Calculated properties

r2SCAN gives the (110) surface of Zr3Ni3Sb4 (I-43d) (remark: on (110), nearest to Ni and Zr) an energy of CH4's fragments side by side in r2SCAN of -0.15 eV. r2SCAN+rVV10 gives silver bismuth telluride (AgBiTe2) (R-3m) a density of 8.18 g/cm³, an energy above competing phases of 13 meV/atom, a cohesive energy of 2.87 eV/atom and a states at Fermi level of 0.04 per eV per atom. Measurements on AgBiTe2 (phase not stated) find a density of 8.14 g/cm³ (X-ray density). r2SCAN gives MoSi2-type Ti2Pd(001) (I4/mmm) a surface energy of 1.96 J/m2. HSE06+D3 predicts that Sb2Se2S (R-3m) has a density of 5.87 g/cm³ and an energy above competing phases of 29 meV/atom. r2SCAN gives the (110) face of rhodium tin tungsten oxide (RhSn7W8O32) (C2) a surface energy of 0.43 J/m2. GW (G0W0@r2SCAN) predicts that K4(CO3)2·3H2O (C2/c) has a calculated band gap of 7.80 eV. HSE06 predicts that copper magnesium tin telluride (Cu2MgSnTe4) (I-42m) has a calculated least direct gap of 0.93 eV and a calculated band gap with spin-orbit coupling of 0.71 eV. r2SCAN predicts that the (101) face of cerium ruthenium boride (CeRuB2) (Pnma) (remark: on (101), O next to Ce, H to Ce and Ru) has an energy of H2O's fragments side by side in r2SCAN of -1.13 eV. r2SCAN+rVV10 predicts that silver telluride (AgTe3) (Im-3m) has an elongation of the equilibrium shape of 1, a flatness of the equilibrium shape of 1, a mean surface energy of the equilibrium shape of 0.397 J/m², a formation energy of a 5 nm particle of 0.066 eV per atom and a sphericity of the equilibrium shape of 0.97. a fit to the RPA's screening (on r2SCAN's bands) predicts that MgIn2O4 (Imma) has an inverse range of the screening of 1.38 Å⁻¹. r2SCAN0 gives Cs24Pr7ScO24 (Cm) a density of 4.90 g/cm³ and an energy above competing phases of 67 meV/atom. r2SCAN gives Ni5SiB(111) (P4/nbm) (non-spin-polarized) a work function of 4.47 eV.